Calculations on ordered GeTe0.5Se0.5 (Pmc2_1) (-3.6% uniaxial strain along [100], other dimensions held) with rev-vdW-DF2 (remark: doubtful: the gap is so narrow that the bands may be crossed or inverted) yield a calculated smallest valence-to-conduction band gap at the same k-point of 0.345 eV.
With HSE06@PBE, we obtain for Pd3P2S8 (palladium thiophosphate) (P-3m1) (+3% uniaxial strain along [1-100], other dimensions held) a calculated smallest valence-to-conduction band gap at the same k-point of 2.727 eV.